{"compound": "BaScHf2N4", "space_group": "P4/nmm", "method": "DFT-r2SCAN", "volume [Å^3/atom]": 15.0}
{"compound": "Mo2Co2BeSi", "space_group": "Cmcm", "method": "DFT-r2SCAN", "theoretical density [g/cm^3]": 8.27, "formation energy ΔEcp relative to the most competing phases [meV per atom]": 13, "E_coh per atom [eV/atom]": 5.18, "electronic density of states at the Fermi level N(EF) [per eV per atom]": 0.58}
{"compound": "KMnSiO2F4", "space_group": "P-1", "method": "r2SCAN+U", "remark": "the magnetic order is undecided", "maximum local magnetic moment [μ_B]": 3.30, "magnetisation μ0M [T]": 0.33, "energetic preference for ferromagnetism over the lowest-lying alternative ordering [meV per magnetic atom]": 0.0}
{"compound": "AlMo3Si2ON8H3", "space_group": "P3m1", "method": "r2SCAN+D4", "formation energy from the elements [eV/atom]": -1.09}
{"compound": "Mg2Zn2As2Te", "space_group": "R-3m", "method": "HSE06+D3", "calculated VBM–CBM gap [eV]": 0.88}
{"compound": "BeGaBr3", "space_group": "P21/c", "method": "DFT-r2SCAN", "bulk elastic modulus [GPa]": 10}
{"compound": "Na4CaCr3O12", "space_group": "I-42d", "method": "DFT-r2SCAN", "volume [Å^3/atom]": 13.5}
{"compound": "LiMg3IrPtGa2 (101) surface", "space_group": "P-4m2", "method": "RPBE", "RPBE ΔE_ads(*H) [eV]": -0.31, "E_ads of CH3 (RPBE) [eV]": 0.54, "RPBE adsorption energy difference ΔE_H − ΔE_CH3 [eV]": -0.85}
{"compound": "hexagonal VSi2 (11-21) surface", "method": "DFT-r2SCAN", "γ_surf [J m⁻²]": 2.05}
{"compound": "ordered BaGe2.5Si1.5O9", "space_group": "P-6", "method": "DFT-r2SCAN", "theoretical density [g/cm^3]": 4.41, "formation energy ΔEcp relative to the most competing phases [meV per atom]": 13, "E_coh per atom [eV/atom]": 5.60}
{"compound": "TiO2", "space_group": "C2/m", "method": "DFT-HSE06", "calculated VBM–CBM gap [eV]": 3.45, "experiment": "TiO2 (TiO2(B)): band gap 3.0 eV (n-type)"}
{"compound": "Cu13NiO8", "space_group": "Cm", "method": "DFT-r2SCAN", "bulk elastic modulus [GPa]": 79}
{"compound": "Bi6RuO12 (10-1) surface", "space_group": "P-1", "method": "DFT-r2SCAN", "γ_surf [J m⁻²]": 0.31}
{"compound": "ScIr2Al", "space_group": "Fm-3m", "method": "DFT-r2SCAN", "shear modulus [GPa]": 120, "elastic modulus (E) [GPa]": 303}
{"compound": "Ti5Ta3N8", "space_group": "Im-3m", "system": "neutral N-site vacancy, N-rich", "method": "DFT-r2SCAN", "E_form [eV]": 0.50}
{"compound": "Zr2IrAl3", "space_group": "R-3m", "method": "DFT-r2SCAN", "volume [Å^3/atom]": 17.0}